Computed values

r2SCAN+rVV10 gives the etch step F2(g) → F (on the site's own Si and its neighbour Si) + F (on the site's own Si), with the surface's Si-Si (the named bond) parted (the first reaction of F2 near the Si-Si chain bond of (*Si)(*SiF)SiF2; once the site has reacted with 1 F2) on (110)-oriented silicon in which every top surface atom carries one F atom (1.25 nm² cell) (remark: its k-points omit Γ, so the gap may be too wide) a calculated thin-slab energy gap before the reaction step, taking surface states into account of 2.02 eV and a calculated Eg of the thin slab with adsorbed products, surface states included of 2.00 eV.
HSE06-D3(BJ)//r2SCAN+rVV10 gives the reaction N-H* + SiH3Cl → N-SiH3* + HCl (first ligand exchange) on β-Si3N4(0001) terminated with 6.0 NH2 and 6.0 NH groups per nm² (1.50 nm² cell) a calculated E_LUMO − E_HOMO of the thin slab before the step (surface states counted) of 4.14 eV, a top of the slab's occupied states referenced to vacuum before the step of -4.86 eV, an energy of the slab's lowest unoccupied state relative to the vacuum level before reaction of -0.72 eV, a calculated electronic gap of the thin slab model with its surface states following the reaction and release of any volatile product of 4.33 eV, a highest occupied level of the slab relative to the vacuum level after the reaction and removal of any gaseous product of -5.14 eV and a position of the reacted slab's lowest empty electronic state relative to E_vac after release of any product gas of -0.81 eV.
HSE06-D3(BJ)//r2SCAN+rVV10 predicts that the reaction Ge2H5* + H* → GeH2* + GeH4(g) (elimination from an adsorbed fragment; the group's GeH3 leaves with the other site's H, and its Ge atom bonds to that site) at the two atoms of one dimer (Ge-Ge2H5 and Ge-H) on otherwise H-covered Si(001)-2×1 (2.36 nm² cell) (remark: its k-points omit Γ, so the gap may be too wide) has a calculated E_LUMO − E_HOMO of the thin slab before the step (surface states counted) of 2.42 eV, a top of the slab's occupied states referenced to vacuum before the step of -5.60 eV and an energy of the slab's lowest unoccupied state relative to the vacuum level before reaction of -3.18 eV.
HSE06-D3(BJ)//r2SCAN+rVV10 gives the reaction La-O-H* + GaMe3 → La-O-GaMe2* + CH4 (next cycle's ligand exchange; following O-H* + LaCp3 → O-La(C5H5)2* + CpH and then O-La(C5H5)2* + H2O → O-La(C5H5)(OH)* + CpH and then O-La(C5H5)(OH)* + H2O → O-La(OH)2* + CpH; the grafted La is bonded to two O and two OH of the surface) on low-cristobalite SiO2(101) carrying 4.9 single (Q³) SiOH groups per 100 Å² (1.63 nm² cell) (remark: the starting surface has a lower form) a calculated E_LUMO − E_HOMO of the thin slab before the step (surface states counted) of 6.73 eV, a top of the slab's occupied states referenced to vacuum before the step of -7.96 eV, an energy of the slab's lowest unoccupied state relative to the vacuum level before reaction of -1.23 eV, a calculated transition-state bandgap of the thin slab with surface states included of 5.37 eV, a calculated electronic gap of the thin slab model with its surface states following the reaction and release of any volatile product of 5.65 eV and a highest occupied level of the slab relative to the vacuum level after the reaction and removal of any gaseous product of -6.78 eV.